First-principles data

At the PBEsol (partly with r2SCAN force constants) + T-matrix and Boltzmann transport level, potassium substituting for silicon in 4H-CSi (4H polytype, quasi-cubic Si site, q = +1, spin moment 2 μB, defect density 1e20 cm⁻³, without phonon-carrier scattering) (remark: the same calculation in r2SCAN missed its lab check on dopants that give free carriers; leaves out scattering by the defect's spin or reorientation; from a small supercell, whose images affect the defect strongly) shows an average mass-only phonon-defect scattering rate at 2 THz of 0.013 ns⁻¹, an average mass-only phonon-defect scattering rate at 3 THz of 0.073 ns⁻¹, an average mass-only phonon-defect scattering rate at 4 THz of 0.26 ns⁻¹, an average mass-only phonon-defect scattering rate at 6 THz of 2.2 ns⁻¹, an average mass-only phonon-defect scattering rate at 8 THz of 17 ns⁻¹ and an average mass-only phonon-defect scattering rate at 12 THz of 16 ns⁻¹.

According to HSE06 (partly with r2SCAN force constants) + T-matrix and Boltzmann transport, P on O's site in ZnInGaO4 [R3m] (ordered model, (3 Ga + 1 Zn)-coordinated O site, charge +1, P relaxed off the site, no free-carrier scattering, 1e20 defects/cm³) (remark: the same calculation in r2SCAN missed its lab check on dopants that give free carriers; the real, disordered material conducts heat much less well) has an average mass-only phonon-defect scattering rate at 1.5 THz of 0.022 ns⁻¹.